amorphous phase of In-Ga-Zn-O with 1:3:2 cation stoichiometry, O atom (bonded to 3 Ga and 1 Zn at 1.94 to 2.07 Å), pristine structure from quench run 3 by r²SCAN (remark: such values missed their lab check; a learned potential made the glass) => oxygen-17 quadrupolar coupling C_Q -1.92 MHz, η_Q 0.11
gas-phase reaction Ru(iPr-amd)2(CO)2 → Ru(iPr-amd)(CO)2 + iPr-amd, iPr-amd: N,N'-diisopropylacetamidinato by PBE0-D3(BJ) (remark: not checked against measurements) => DH_298 (bond dissociation enthalpy) 302.6 kJ/mol, reaction entropy at a temperature of 298 K and a pressure of 1 bar 260 J/(mol K)
Ta–N bond breaking by HF(aq) aided by H₃O⁺(aq) at an oxidized tantalum nitride surface (cluster model: TaO(OH)₂-NHTaO(OH)₂), 3 additional explicit water molecules, 1 M preassociated etchant, incoming ligand binds to the metal first by ωB97M-V/SMD//B3LYP-D4 (remark: this method missed its lab check; includes the metal's uptake of water; the metal may hold too few waters; forms with a further bridge, which can be much lower, were left out) => electronic energy of the reactant complex relative to the isolated reactants -199.8 kJ/mol, E_el(TS1) − E_el(separated reactants) for Ta–F bond formation with H transfer -189.7 kJ/mol, electronic energy of the intermediate (bond intact, new non-water ligand on the metal) relative to separated reactants -265.8 kJ/mol, electronic energy ΔE of the second TS (rupture of the Ta–N bond) measured from the separated reactants -206.3 kJ/mol, electronic energy of the post-reaction complex with respect to the separated reactants -309.2 kJ/mol
transition state for gas-phase oxidative addition of CH₃OH to PtCl₂(CO) to give PtH(CH₃O)Cl₂(CO), S = 0 pathway by ωB97X-D3(BJ) => interatomic distance R(O-H) of the cleaving bond 2.49 Å, MBO(O–H) for the breaking bond 0.03, length of the developing platinum–oxygen bond 1.93 Å, Mayer bond order of the incipient Pt···O bond 0.77, length of the developing platinum–hydrogen bond 1.57 Å, Mayer bond order of the incipient Pt···H bond 0.69